DFT results

## iron tin germanide (Fe3SnGe) (space group R-3m), (10-11) face, film thickness 8.5 Å
PBEsol+DMFT results
largest long-lived d-shell local moment in the paramagnetic state: 2.066 μB
maximum instantaneous local moment of a d shell: 2.461 μB

## hafnium niobium titanium oxide (HfNbTi2O8) (space group Pmm2), Va_O⁰ (site 5 of 8), 24-site supercell
PBEsol+DMFT results
largest long-lived d-shell local moment in the paramagnetic state: 0.538 μB
maximum instantaneous local moment of a d shell: 1.541 μB

## yttrium tantalum niobium oxide (Y6TaNbO14) (space group C2/m), Va_O⁰ (site 2 of 5), 44-site supercell
PBEsol+DMFT results
largest long-lived d-shell local moment in the paramagnetic state: 0.000 μB
maximum instantaneous local moment of a d shell: 1.392 μB

## lithium manganese fluoride (LiMnF4) (space group P2_1/c), (010) face, film thickness 9.3 Å
PBEsol+DMFT results
largest long-lived d-shell local moment in the paramagnetic state: 3.927 μB
maximum instantaneous local moment of a d shell: 3.980 μB